First-principles data

wurtzite GaN (P63mc), +4.5% shear strain between [1-100] and [11-20]
functional: PBEsol
energy relative to the unstrained cell: 7.834 meV/atom
shear stress: 4.903 GPa